We ran PBE0-D3(BJ)/SMD//B3LYP-D4 on Hf-O bond scission by aqueous OH⁻ in Hf(OH)3-OSi(OH)3 (a model cluster for Hf silicate) (hydrolytic pathway, 1 M etchant, 3 added explicit waters) (remark: this method missed its lab check; includes the metal's uptake of water; the metal may hold too few waters; forms with a further bridge, which can be much lower, were left out) and found that its Gibbs energy of the reactant complex relative to the separated reactants (25 °C) is -72.3 kJ/mol, its Gibbs energy of the transition state relative to the separated reactants (Hf-O breaks, 25 °C) is -27.0 kJ/mol and its Gibbs energy of the product complex relative to the separated reactants (25 °C) is -55.5 kJ/mol. We ran r²SCAN-D4/SMD//B3LYP-D4 on the aqueous cleavage of the Si-O bond of SiH2(SiH3)-OH (a cluster model of silicon) by HF with H3O⁺ (3 further explicit waters, etchant at 1 mol/L, its parts already together, associative path) (remark: this method missed its lab check) and found that its Gibbs energy of the reactant complex relative to the separated reactants (25 °C) is 24.9 kJ/mol, its Gibbs energy of the first transition state relative to the separated reactants (Si-F forms and 2 H transfers, 25 °C) is 44.5 kJ/mol, its Gibbs energy of the intermediate relative to the separated reactants (adduct, 25 °C) is 18.6 kJ/mol and its Gibbs energy of the product complex relative to the separated reactants (25 °C) is 7.5 kJ/mol.